PBE predicts that orthorhombic TiV (Cmmm, No. 65) has an average volume per atom of 15.2 Å^3/atom. PBEsol+D3 gives zincblende aluminum phosphide (F4̄3m, No. 216) a calculated minimum direct band gap of 3.186 eV. Experiment gives AlP (F-43m) a smallest direct gap of 3.6 eV (cubic, 4.2 K, at Γ point). rev-vdW-DF2 gives WMo3O12 (Pm) (+2% biaxial strain in the (001) plane) a unit-cell parameter a of 3.946 Å, a b of 3.796 Å, a unit-cell parameter c of 13.76 Å, a ρ_calc of 5.346 g/cm³, an average nearest-neighbor distance of 1.783 Å and a minimum first-shell distance around Mo of 1.682 Å. LDA gives Pb3ZnS2Se2 (Cm) a CBM effective mass of 0.33 m_0. PBEsol predicts that trigonal Ca₃SiS (P3m1, No. 156) (at 2 gigapascals) has an average volume per atom of 25.4 Å^3/atom. MACE-MPA-0 (machine-learned potential) gives rhombohedral InScO₃ (R32, No. 155) (remark: without LO-TO splitting) a highest-frequency Γ mode without LO–TO splitting of 590 cm⁻¹. PBE gives SnGeC14 (P-4m2) (+1% biaxial strain in the (001) plane) a static k value of 8.0. AM05 gives LaLuO3 (P-3m1) (remark: doubtful: it includes the strain energy of another functional's geometry) a formation energy of -3.53 eV atom⁻¹. PBEsol predicts that PrBC (I4mm) has a ρ_calc of 6.019 g/cm³, an average nearest-neighbor distance of 1.761 Å, a unit-cell parameter a of 3.745 Å, a unit-cell parameter c of 6.442 Å and a ⟨d⟩ from the Pr site to its 10 NNs of 2.696 Å. PBE predicts that Ta4VC5 (I4/mmm) (+2% uniaxial strain along [100]) has an average volume per atom of 11.0 Å^3/atom. PBE predicts that zincblende copper(I) chloride (F4̄3m, No. 216) (-0.75% (110) biaxial strain) has a calculated minimum direct band gap of 0.531 eV. Experiment gives unstrained CuCl (F-43m) a band gap of 3.3 eV (at the zone centre). PBEsol predicts that monoclinic WNb (P2₁/m, No. 11) has an average volume per atom of 16.4 Å^3/atom.